Computed values

At the DFT (PBEsol) level, barium trisulfide (Aea2) shows a formation energy of -1.12 eV/atom.